First-principles data

Ge4Se7O in P1; MACE-MPA-0 (machine-learned potential); incompressibility 16 GPa
ZnBeTe2 in P3m1; GGA-PBEsol; incompressibility 54 GPa
Sn2Ge3STe4 in Cm; PET-MAD-S 1.6 (machine-learned potential); incompressibility 24 GPa
Bi4SeS2Te3 in Pm; PET-MAD-S 1.6+D3(BJ) (machine-learned potential); incompressibility 31 GPa